Calculated properties

According to DFT-r2SCAN, the (211) surface of Na3SeF (Pm-3m) has a surface energy of 0.6 J/m².
According to r2SCAN+U, the (0001) surface of Ca7ZnMn8Te8O48 (P312) has a surface energy of 1.0 J/m².
At the DFT-r2SCAN level, the (311) surface of CsPb26Se26Br (Fm-3m) shows a surface energy of 0.3 J/m².
According to r2SCAN+rVV10, the (01-15) surface of Na2ScInS4 (R-3m) has a surface energy of 0.7 J/m².
According to DFT-r2SCAN, the (210) surface of half-Heusler TiRhSn has a surface energy of 1.4 J/m².
According to DFT-r2SCAN, the (111) surface of GdAuO3 (Pbcm) has a surface energy of 1.0 J/m².
At the r2SCAN+rVV10 level, the (201) surface of ZrGe8Si3Se24 (P1) shows a surface energy of 0.5 J/m².
At the DFT-r2SCAN level, the (101) surface of AgAlSnSe4 (I-4) shows a surface energy of 0.4 J/m².
According to DFT-r2SCAN, the (121) surface of W2Mo2C3 (Pmn21) has a surface energy of 3.1 J/m².
At the DFT-r2SCAN level, the (112) surface of SrLaScHfO6 (Pc) shows a surface energy of 1.4 J/m².
According to DFT-r2SCAN, the (10-14) surface of Ag3As2O6 (P63/mcm) has a surface energy of 0.2 J/m².
According to DFT-r2SCAN, the (103) surface of MoSi (P4/nmm) has a surface energy of 2.6 J/m².
At the DFT-r2SCAN level, the (001) surface of RhTa7Nb7ReO40 (Cm) (remark: may be polar) shows a surface energy of 0.9 J/m².
At the DFT-r2SCAN level, the (0001) surface of Nb3AsS6 (P63/mcm) (alternative termination) (remark: may be polar) shows a surface energy of 0.5 J/m².
At the DFT-r2SCAN level, the (130) surface of Y4HfN5 (I4) shows a surface energy of 1.2 J/m².
At the r2SCAN+rVV10 level, the (001) surface of NiSi3 (P21/m) (spin-paired calculation) shows a surface energy of 1.1 J/m².